First-principles data

Formula	System	Functional	Length of the new As-Si bond in the product [Å]
Cl/Si(111)	reaction AsH3(g) + Cl* → AsH2* + HCl(g) (exchange with a surface group; the two bonds swap partners) at a surface Si atom, 1.15 nm² supercell	r²SCAN+rVV10	2.39